| Compound | Space group | Functional | Remark | Top optical phonon [cm⁻¹] |
|---|---|---|---|---|
| monoclinic InGa2N2Sb | Cm, No. 8 | PET-OMat-S (machine-learned potential) | without LO-TO splitting | 524 |